DFT results

According to HSE06@PBE, an isolated sheet of monoclinic Sn2SeTe (C2/m) (2L) has an ionization potential of 4.40 eV.

According to PBE0@PBE, an isolated sheet of orthorhombic WMoSe4 (Pmma) (1-layer-thick film) has an ionization potential of 5.75 eV.

According to PBEsol, the (11-20) facet of trigonal GaAl2As3 (P3m1) (6.0 Å thick) has an ionization potential of 5.26 eV.

At the HSE06@PBE level, the (110) facet of cubic CsKS (F-43m) (10.9 Å thick) shows an ionization potential of 3.87 eV.

According to PBE, the (001) facet of α-cristobalite silica (8.9 Å thick) has an ionization potential of 8.10 eV. As measured, SiO2 (amorphous) has an ionisation energy of 9.4 eV.

At the HSE06@PBE level, an isolated sheet of trigonal WSeS (tungsten sulfoselenide) (P-3m1) (3L) (remark: doubtful) shows an ionization potential of 4.65 eV.

According to PBE, the (110) facet of CdTe (cadmium telluride) (9.2 Å thick) has an ionization potential of 5.25 eV. As measured, it has an ionisation energy of 5.79 eV (single crystal, (110) face, 1x1 surface).

According to r2SCAN+rVV10, the (001) surface of tetragonal BaO2 (I4/mmm) (13.7 Å film) has an ionization potential of 4.64 eV.